RPBE run on Σ29 (730)[001] symmetric tilt grain boundary in bcc Mo (remark: the same calculation in r2SCAN missed its lab check) finished: excess energy of the grain boundary per unit area = 2.007 J/m²
DFT (r2SCAN) run on Σ59 (7-13)[11-2] symmetric tilt grain boundary in fluorite CoSi2 (remark: not checked against measurements; a lower structure may exist) finished: excess energy of the grain boundary per unit area = 1.243 J/m², interfacial excess volume per unit area = 0.07 Å